| Crystal | Space group | System | Functional | Remark | Result |
|---|---|---|---|---|---|
| cobalt titanium rhodium selenide CoTiRhSe4 | Cm, monoclinic | (010) facet, 3.5 Å thick film | GGA-PBEsol | - | surface energy 0.51 J/m2 |
| Hf3Zr6Ti3Fe2Se4 | P31m, trigonal | - | PET-OMat-S (machine-learned potential) | - | arithmetic mean of the Voigt and Reuss shear moduli 57.73 GPa; Hill-averaged Young's modulus 148.7 GPa; elastic stiffness coefficient c11 192.8 GPa; elastic stiffness coefficient c12 81.15 GPa; elastic stiffness coefficient c13 82.98 GPa; elastic stiffness coefficient c33 173.3 GPa |
| L12 Fe3Pt | - | Cr on the Pt site (Cr_Pt), sublattice concentration 1/8 | r²SCAN | doubtful | substitution energy E_sub 1.63 eV |
| La-Ir-Sn compound La5Ir2Sn | Fmmm, orthorhombic | - | HSE | - | electronic DOS in a window of about ±0.4 eV centered on the Fermi energy 0.785 states/eV per atom |
| ZnAlNO | Pca21, orthorhombic | - | PBEsol+D3 | - | volume 10.9 Å³ per atom |
| HgZn2Se2Te | P3m1, trigonal | neutral Te vacancy (V_Te), 24-atom cell, μi = μi(pure element) | GGA-PBEsol | - | formation energy E_f 1.68 eV |
| Y4C2Te | - | (11-20)-oriented film, thickness t ≈ 7 Å (ordered-cell indices), S substitution at the outermost Te sites | r²SCAN | - | computed electronic band gap 0.00 eV |
| RbSnCl2I | P21/m, monoclinic | - | PET-MAD-S 1.6 (machine-learned potential) | - | E_form -1.48 eV atom⁻¹ |
| Mg-Er compound MgEr2 | I4/mmm, tetragonal | - | PBEsol+SOC | - | magnetic moment 1.44 μB per atom |
| Zr6CO2 | P-31m, trigonal | (10-10) facet, 19.5 Å thick film | SevenNet-0 (machine-learned potential) | - | surface energy 0.88 J/m2 |
| eta-AuSn4 | Ccce, orthorhombic | (100) facet, 13.1 Å thick film | HSE | doubtful: the k-mesh, or the interpolation on it, may be too coarse | electronic DOS in a window of about ±0.2 eV centered on the Fermi energy 0.446 states/eV per atom |
| Pd-Au-In compound Pd5AuIn6 | P2/m, monoclinic | - | GGA-PBEsol | - | volume 17.5 Å³ per atom |